DFT results

With GFN1-xTB (tight binding), we obtain for Mo2S3Se in P3m1, #156 (+1.5% biaxial strain in the (0001) plane) (remark: doubtful: it relaxed to a cell whose proportions differ from the given one's by over 8%) a harmonic mean of the directional hole effective masses of 1.209 m0, a strain energy E_s of 4.486 meV atom⁻¹ and an average in-plane stress (tensile positive) of 2.545 GPa.

With DFT (PBEsol), we obtain for a sheet of MoReS4 (+2.4% biaxial strain in its plane) a N(E) within ~0.2 eV of E_F of 0.515 states/eV per atom.

With PET-OMat-S (machine-learned potential), we obtain for CuTi4AlSe8 in F-43m, #216 a lowest zone-center optical phonon frequency (negative if imaginary) of 80.88 cm-1.

With optB88-vdW, we obtain for AlB3N4 in Imm2, #44 a formation energy per atom of -1.04 eV per atom.